Computed values

r2SCAN run on substitutional Ag on Ti sites at the (011) twin boundary of C54-TiSi2, substituting on the most compressed Ti site, one solute atom per 1.13 nm², with a the shortest axis and c the longest (remark: not checked against measurements) finished: segregation energy E_seg (zero: solute substituting in bulk TiSi2, negative: bound) = 0.25 eV